## Nb2Cr2C3 (space group C2/m, No. 12)
r2SCAN meta-GGA results
density: 6.94 g/cm³
energy above the convex hull of competing phases: -7 meV/atom
cohesive energy (E_coh): 6.46 eV/atom
electronic DOS g(EF): 0.31 per eV per atom

## magnesium aluminium oxide spinel(100)
r²SCAN+rVV10 results
ionization energy: 6.54 eV